DFT results

Task: estimate the r2SCAN+rVV10 result for neutral antisite manganese on the vanadium sublattice in Mn3TaV2 in #123 (24-atom supercell, referenced to the pure elements) (remark: doubtful: the cells may be in different spin or electronic states, so their differences needn't come from the stated change).
Answer: ΔE_f 0.96 eV

Q: What does r2SCAN meta-GGA give for neutral antisite cobalt on the chromium sublattice in Co2CrTi in #123 (cell size N_atoms = 32) (remark: doubtful)?
A: The mean radial shift ⟨Δr⟩ of the defect's first neighbours (negative if inward) is 0.000 angstrom and the maximum displacement of a host atom from its unrelaxed position is 0.033 angstrom.

Task: estimate the AM05 result for CaSi3 in #139.
Answer: density of states within about 0.4 eV of the Fermi energy 0.345 states/eV per atom

Task: estimate the PBEsol+DMFT result for the (10-10) surface of TiPd7Cu4 in P-3m1 (3.7 Å film).
Answer: largest long-lived d-shell local moment in the paramagnetic state 0.389 μ_B, instantaneous d-shell moment (maximum over sites) 1.546 μ_B and quasiparticle mass renormalisation 1.161